Simulation summary

a Si dangling bond (two Si and one O back bonds) near the interface of Al-doped HfO2/SiO2/Si(001) (0.5 Å into the Si from interface 4, the lower (001) face of Si against SiO2, Fermi level at the VBM of Si, against H2 molecules) was studied in r²SCAN (remark: one site in one model; not checked against measurements), where its formation energy from the H-passivated site (charge +1) equals 1.33 eV, its formation energy from the H-passivated site (charge 0) equals 1.33 eV and its formation energy from the H-passivated site (charge -1) equals 2.15 eV. A Si dangling bond (backed by three Si, a model of the Pb1 centre) near the interface of SiO2 on Si(001) under 1.5% biaxial tension (1.1 Å into the Si from interface 1, EF at the Si VBM (p-type limit), against H2 molecules) was studied in HISS (remark: one site in one model; not checked against measurements), where its formation energy from the H-passivated site (charge +1) equals 1.02 eV, its formation energy from the H-passivated site (charge 0) equals 1.15 eV and its formation energy from the H-passivated site (charge -1) equals 2.50 eV. Within r²SCAN, a near-interface N dangling bond back-bonded to two Al and one Ga for Si3N4 on polar Al0.25Ga0.75N faces (depth 1.0 Å in Al0.25Ga0.75N from interface 2, Si3N4/Al0.25Ga0.75N(000-1), N face, EF = E_VBM of Al0.25Ga0.75N, chemical potential set by molecular H2) (remark: one site in one model; not checked against measurements) is found to have a formation energy from the H-passivated site (charge 0) of 2.40 eV and a formation energy from the H-passivated site (charge -1) of 3.37 eV. Within r²SCAN, a Si dangling bond (backed by three Si, a centre of the Pb family) near the interface of SiO2 on Si0.75Ge0.25(110) strained to the silicon lattice (1.0 Å into the Si0.75Ge0.25 from interface 1, Fermi level at the VBM of Si0.75Ge0.25, against H2 molecules) (remark: one site in one model; not checked against measurements) is found to have a formation energy from the H-passivated site (charge +1) of 1.43 eV, a formation energy from the H-passivated site (charge 0) of 1.11 eV and a formation energy from the H-passivated site (charge -1) of 1.51 eV. a near-interface N dangling bond with three Ga back bonds for SiO2 on polar-oriented Al0.25Ga0.75N (depth 1.1 Å in Al0.25Ga0.75N from interface 2, SiO2/Al0.25Ga0.75N(000-1), N face, EF = E_VBM of Al0.25Ga0.75N, chemical potential set by molecular H2) was studied in HSE (remark: one site in one model; not checked against measurements), where its formation energy from the H-passivated site (charge 0) equals 2.38 eV and its formation energy from the H-passivated site (charge -1) equals 4.37 eV. threefold-coordinated Si atom bonded to two N and one O, close to the Si2N2O/Si(001) interface (in a-Si2N2O 3.4 Å from interface 2, Fermi energy at the Si valence-band edge, against the isolated H2 molecule) was studied in HISS (remark: one site in one model; not checked against measurements), where its formation energy from the H-passivated site (charge +1) equals -0.45 eV, its formation energy from the H-passivated site (charge 0) equals 1.54 eV and its formation energy from the H-passivated site (charge -1) equals 3.40 eV. a Si dangling bond (backed by three N) near the interface of SiO2 on Si3N4 (2.0 Å into the amorphous Si3N4 from interface 1, Fermi level at the VBM of amorphous Si3N4, against H2 molecules) was studied in HSE (remark: one site in one model; not checked against measurements), where its formation energy from the H-passivated site (charge +1) equals 0.73 eV, its formation energy from the H-passivated site (charge 0) equals 1.84 eV and its formation energy from the H-passivated site (charge -1) equals 4.61 eV. Within HISS, a near-interface N dangling bond back-bonded to two Si for Si4O5N2 on Si(001) (in a-Si4O5N2 4.5 Å from interface 2, Fermi energy at the Si valence-band edge, against the isolated H2 molecule) (remark: one site in one model; not checked against measurements) is found to have a formation energy from the H-passivated site (charge 0) of 2.79 eV and a formation energy from the H-passivated site (charge -1) of 2.74 eV.